* SrAg2O2 [P-3m1, #164]: r2SCAN meta-GGA elastic constant C33 110.5 GPa, elastic constant C44 39.47 GPa, Poisson's ratio (Hill average) 0.354, longitudinal speed of sound in a polycrystal 4.407 km/s, transverse speed of sound in a polycrystal 2.094 km/s, elastic Debye temperature 278.8 K
* Rh3Ni5 [I-4m2]: DFT (PBEsol) lattice constant a 3.588 Å, lattice constant c 14.51 Å, density 10.70 g/cm³, mean distance to the nearest neighbour 2.516 Å